DFT results

1. O at the Σ9 (114)[1-10] symmetric tilt grain boundary in fcc Rh, 0.82 solute atoms per nm²: r2SCAN (remark: this method missed its lab check) segregation energy from its most stable site in bulk Rh (negative if bound) (most stable site) -1.24 eV